DFT results

HSE gives Tl2AuGaSe4 (space group I4/mcm) a calculated least direct gap of 0.96 eV.
r²SCAN+rVV10 gives TlBiSe2 (space group R3m) a calculated least direct gap of 0.53 eV.
HSEsol predicts that MgBe2N2 (space group P-3m1) has a calculated least direct gap of 6.76 eV and a density of 3.15 g/cm³.
GGA-PBE predicts that Lu2TeO6 (space group P42/mnm) has a calculated least direct gap of 2.44 eV.
HSE predicts that Lu2HgF8 (space group C2/m) has a calculated least direct gap of 5.37 eV.
HSE gives CuAl2PN4 (space group Pnma) a calculated least direct gap of 4.19 eV.
HSE predicts that YBeO2F (space group C2221) has a calculated least direct gap of 5.66 eV.
HSE predicts that LiLuS2 (space group R-3m) has a calculated least direct gap of 4.23 eV, a density of 5.25 g/cm³ and an energy above competing phases of -64 meV/atom.